When ordered Ta₀.₅Nb₀.₅ in #67 is calculated with SevenNet-0 (machine-learned potential), the energy of formation is -0.01 eV per atom.

We ran PBEsol on a carbon substitutional on nitrogen (site 2 of 3) in As1 B4 N3 in #156 (16.7% C-doped) and found that its density of states within about 0.4 eV of the Fermi level is 0.095 states/eV per atom.

When Cr1 Mo1 O12 W2 in #8 is calculated with rVV10, the mean distance from Mo to its 5 nearest neighbours is 1.944 Å and the mean distance from Cr to its 5 nearest neighbours is 1.823 Å.

We ran PET-OMAD-S (machine-learned potential) on a neutral Mg-on-Ga antisite (next to 4 Ga and 4 K) in K2Mg3Ga3 in R3m (32-atom cell, from the pure elements) and found that its defect formation energy is -0.02 eV.

We ran CHGNet 0.3.0 (machine-learned potential) on the (112̄0) surface of ordered In₀.₅Ga₀.₅As₀.₅Sb₀.₅ in #160 (film thickness 8.6 Å) and found that its surface energy is 0.17 J/m².

When the (100) surface of C54-TiSi₂ (film thickness 7.1 Å) is calculated with PBE, the density of states within about 0.2 eV of the Fermi level is 0.636 states/eV per atom.

When Ir2 Se3 in #60 is calculated with PBEsol, the bulk modulus is 167 GPa.

We ran PBE+D3(BJ) on a 2D form of I8 Mg1 Pb3 in #10 (1-layer) and found that its hole mass (harmonic mean over directions) is 1.932 m_e.

We ran HSEsol on B2 Ga4 P3 Sb3 in #1 (remark: doubtful: it includes the strain energy of another functional's geometry) and found that its energy of mixing from Ga2BP3 and Ga2BSb3 in the Cc structure is 91.32 meV/atom.

When the (001) surface of Al4 Ti1 in #12 (film thickness 10.2 Å) is calculated with PBE, the work function is 3.79 eV.

When a (010)-oriented film of Cd2 O4 Sn1 (ca. 10 Å thick, outermost cadmium exchanged for germanium) is calculated with PBEsol, the electron affinity is 4.52 eV.

When Co substituting for Fe in FeNi2 in I4/mmm (11.1% Co) is calculated with PBEsol, the lattice constant a is 2.468 Å, the lattice constant c is 10.45 Å, the mean distance from the doped site to its 12 nearest neighbours is 2.456 Å and the change in volume per atom is -0.163 %.

We ran PBEsol on the (11-20) surface of LiGaSe2 in R3m (16.2 Å film) and found that its electron affinity is 4.87 eV.

When bulk La2O3 (hexagonal, P-3m1) is measured, the band gap is 5.8 eV. We ran PW91 on the (0001) surface of hexagonal La₂O₃ in #164 (film thickness 12.1 Å) and found that its calculated band gap is 4.05 eV.

We ran HSE06@PBE on ordered Ge₀.₄Si₀.₆ in #12 and found that its calculated smallest direct gap is 1.193 eV.

We ran PBE on ordered Al₀.₁₂₅Ga₀.₈₇₅P₀.₂₅As₀.₇₅ in #8 (remark: doubtful: it includes the strain energy of another functional's geometry) and found that its energy of mixing from Ga4PAs3 and Al4PAs3 in the Amm2 structure is 0.544 meV/atom.

We ran PBEsol on the (100) surface of F4 Pt1 in #43 (film thickness 13.9 Å) and found that its ionization potential is 8.59 eV.

When the (010) surface of C6 Nb1 Ti2 W3 in #12 (film thickness 4.6 Å) is calculated with PBEsol, the mean distance to the nearest neighbour is 2.089 Å, the distance between the film's outermost nuclei is 3.138 Å and the shortest distance between two atoms is 2.044 Å.

When a neutral missing aluminum atom (site 1 of 2) in Al2 B3 N5 in #160 (calculated in a cell of 40 atoms) is calculated with HSEsol (remark: doubtful: the moment doesn't fit the electron count, so bands are partly filled on this k-mesh), the calculated widest gap near the Fermi level is 2.530 eV, the calculated gap between filled and empty levels is 0.000 eV, the net spin moment of the cell is 1.502 μB and the largest spin moment on one atom is 0.568 μB.

When a (010)-oriented film of Al2 Ba3 Si2 (ca. 10 Å thick, outermost barium exchanged for strontium) is calculated with r2SCAN, the work function is 2.88 eV.

When InGaSe2 in Pm is calculated with HSE06+D3(BJ) (remark: doubtful: it includes the strain energy of another functional's geometry), the energy of mixing from InSe and GaSe in the R3m structure is 13.08 meV/atom.

We ran PBE on a cobalt substitutional on copper in Cu1 Ni1 Zn2 in #47 (25% Co doping, -2.4% biaxial strain in the (010) plane ({001} in the parent tetragonal cell)) and found that its lattice constant a is 2.633 Å, its lattice constant b is 3.524 Å, its lattice constant c is 5.303 Å, its mean distance from the doped site to its 12 nearest neighbours is 2.589 Å and its change in volume per atom is -1.075 %.

In the lab, CuInS2 (chalcopyrite, I-42d) shows an electron affinity of 4.04 eV. We ran WC on the (110) surface of chalcopyrite CuInS₂ (film thickness 3.9 Å) and found that its electron affinity is 4.05 eV.

When the (112̄0) surface of ordered Sr₀.₅Ca₀.₅F₂ in #166 (film thickness 7.9 Å) is calculated with PBEsol, the calculated smallest direct gap is 5.702 eV.

We ran PET-OMat-S (machine-learned potential) on the (110) surface of Co1 Fe2 Mn1 in #123 (film thickness 3.9 Å) and found that its surface energy is 2.39 J/m².

We ran r2SCAN on a phosphorus substitutional on selenium in ordered Mg₀.₅Zn₀.₅Se in #166 (1 out of 26) and found that its lattice constant a is 3.819 Å, its lattice constant c is 18.63 Å, its mean distance from the doped site to its 6 nearest neighbours is 2.572 Å and its change in volume per atom is -0.294 %.

We ran PET-MAD-S 1.6 (machine-learned potential) on the (110) surface of Cu1 N3 Si2 in #36 (film thickness 14.2 Å) and found that its surface energy is 1.67 J/m².

We ran rev-vdW-DF2 on a 2D form of Ge1 Sb2 Se2 Te2 in #160 (1-layer) (remark: doubtful) and found that its electron affinity is 5.09 eV.

We ran r2SCAN on a gallium substitutional on cadmium in chalcopyrite CdGeAs₂ (25% Ga-doped) and found that its lattice constant a is 5.943 Å, its lattice constant c is 11.38 Å, its mean distance from the doped site to its 4 nearest neighbours is 2.496 Å and its change in volume per atom is -0.726 %.

As measured, ZnS (phase not stated) has an ionisation energy of 7.5 eV. When the (112̄0) surface of wurtzite ZnS in #186 (film thickness 5.8 Å) is calculated with vdW-DF2, the ionization potential is 6.56 eV.

We ran PBE on a cobalt substitutional on nickel (site 1 of 4) in Fe2 Mn1 Ni9 in #123 (11.1% Co-doped) and found that its density of states within about 0.4 eV of the Fermi level is 0.822 states/eV per atom, its spin polarisation near the Fermi level is -29.82 %, its net spin moment of the cell is 15.14 μB and its largest spin moment on one atom is 3.111 μB.

When Ga2AlInP4 in Pm is calculated with HSE06 (remark: doubtful: it includes the strain energy of another functional's geometry), the energy of mixing from GaAlP2 and GaInP2 in the Pm structure is 10.69 meV/atom.